Calculated properties

Formula  Symmetry  Theory  Mean Bader charge on silver atoms [e]  Mean Bader charge on copper atoms [e]  Mean Bader charge on fluorine atoms [e]
AgCu2F5  P21/m  r2SCAN+U  0.82  1.42  -0.73